DFT results

| Compound | Symmetry | Functional | Result |
|---|---|---|---|
| TiTeSe4 | Imma | r²SCAN+rVV10 | average Bader volume of Ti 9.8 Å³; average Bader volume of Te 21.3 Å³; average Bader volume of Se 30.8 Å³ |
| BaZnCr2O8 | R-3 | r2SCAN | average Bader volume of Ba 23.6 Å³; average Bader volume of Zn 8.5 Å³; average Bader volume of Cr 7.0 Å³; average Bader volume of O 14.2 Å³ |
| AuNb2Se4 | P3m1 | r²SCAN+rVV10 | average Bader volume of Au 22.9 Å³; average Bader volume of Nb 14.2 Å³; average Bader volume of Se 24.3 Å³ |
| Y2Cu2SnGe | P3m1 | r2SCAN | average Bader volume of Y 15.7 Å³; average Bader volume of Cu 17.9 Å³; average Bader volume of Sn 28.6 Å³; average Bader volume of Ge 25.1 Å³ |
| Mg2Ga5Al | Pbam | r2SCAN | average Bader volume of Mg 6.2 Å³; average Bader volume of Ga 22.4 Å³; average Bader volume of Al 17.0 Å³ |
| AgTaO3 | Pnma | r2SCAN | average Bader volume of Ag 16.4 Å³; average Bader volume of Ta 8.8 Å³; average Bader volume of O 11.8 Å³ |
| HgZn2NpO6 | P-1 | r2SCAN | average Bader volume of Hg 23.1 Å³; average Bader volume of Zn 10.9 Å³; average Bader volume of Np 14.2 Å³; average Bader volume of O 14.4 Å³ |
| CoRhP | P4/nmm | r2SCAN | average Bader volume of Co 9.2 Å³; average Bader volume of Rh 14.3 Å³; average Bader volume of P 11.9 Å³ |
| Ba5SrZn4 | P4/mmm | r2SCAN | average Bader volume of Ba 34.5 Å³; average Bader volume of Sr 62.1 Å³; average Bader volume of Zn 38.8 Å³ |
| Y6C2AsSe3 | C2/m | r2SCAN | average Bader volume of Y 15.1 Å³; average Bader volume of C 22.6 Å³; average Bader volume of As 30.6 Å³; average Bader volume of Se 31.2 Å³ |
| LaUO2(CN2) | Cm | r2SCAN | average Bader volume of La 19.3 Å³; average Bader volume of U 20.4 Å³; average Bader volume of C 8.2 Å³; average Bader volume of O 13.8 Å³; average Bader volume of N 18.5 Å³ |
| Ca6Pd3Ag | P2_1/m | r2SCAN | average Bader volume of Ca 17.5 Å³; average Bader volume of Pd 44.4 Å³; average Bader volume of Ag 40.9 Å³ |
| Sc3Mg2In | P4/mmm | r2SCAN | average Bader volume of Sc 16.4 Å³; average Bader volume of Mg 25.6 Å³; average Bader volume of In 36.7 Å³ |
| La2In5Sn | Pbam | r2SCAN | average Bader volume of La 23.7 Å³; average Bader volume of In 27.9 Å³; average Bader volume of Sn 30.9 Å³ |
| In14BiSb | Amm2 | r2SCAN | average Bader volume of In 27.0 Å³; average Bader volume of Bi 32.1 Å³; average Bader volume of Sb 32.0 Å³ |
| Bi3AmS6 | P2_1/m | r²SCAN+rVV10 | average Bader volume of Bi 22.5 Å³; average Bader volume of Am 19.9 Å³; average Bader volume of S 27.6 Å³ |
| TlCuScS3 | P2_1/m | r2SCAN | average Bader volume of Tl 29.1 Å³; average Bader volume of Cu 11.9 Å³; average Bader volume of Sc 10.1 Å³; average Bader volume of S 27.2 Å³ |
| BaIrAl3 | Pm-3m | r2SCAN | average Bader volume of Ba 27.9 Å³; average Bader volume of Ir 45.5 Å³; average Bader volume of Al 13.2 Å³ |
| MnFeAl2 | Pmm2 | r2SCAN | average Bader volume of Mn 15.2 Å³; average Bader volume of Fe 16.3 Å³; average Bader volume of Al 11.0 Å³ |
| LiMgIn2Br5 | Cmc2_1 | r²SCAN+rVV10 | average Bader volume of Li 3.8 Å³; average Bader volume of Mg 6.1 Å³; average Bader volume of In 29.6 Å³; average Bader volume of Br 37.8 Å³ |
| Ca3NiSb3 | C2/m | r²SCAN+rVV10 | average Bader volume of Ca 14.9 Å³; average Bader volume of Ni 18.3 Å³; average Bader volume of Sb 39.1 Å³ |
| Mn6Zn2CN | P4/mmm | r2SCAN | average Bader volume of Mn 11.9 Å³; average Bader volume of Zn 16.8 Å³; average Bader volume of C 10.4 Å³; average Bader volume of N 9.9 Å³ |
| Ca2InGa | Fm-3m | r2SCAN | average Bader volume of Ca 15.2 Å³; average Bader volume of In 39.7 Å³; average Bader volume of Ga 35.4 Å³ |
| OsCl2F3 | P-1 | r²SCAN+rVV10 | average Bader volume of Os 11.8 Å³; average Bader volume of Cl 27.7 Å³; average Bader volume of F 14.8 Å³ |